Calculated properties

Task: estimate the AM05 result for Hf2GaN (P63/mmc).
Answer: electronic density of states near the Fermi level (within about 0.2 eV) 0.296 states/eV per atom